Q: What does r2SCAN+rVV10 give for GaSr2TeSe5 (Cmc21)?
A: The number of electrons in occupied 4p states per Se atom is 4.8 and the centroid of the occupied Se 4p PDOS (E_F = 0) is -3.26 eV.